* Y2Mo3O12 (space group R-3c, no. 167), window: 120 400: r2SCAN differential Raman cross-section per unit volume of the most intense peak between 120 and 400 cm⁻¹ 44.5 10⁻⁹ per cm and steradian, total Raman dS/dΩ (non-LO modes, 120–400 cm⁻¹) 183.2 10⁻⁹ per cm and steradian, area of the dominant Raman band in the 120–400 cm⁻¹ window normalised to the whole-spectrum area 7 %, highest zone-centre vibrational wavenumber excluding the longitudinal-optical (LO) shift 988 cm⁻¹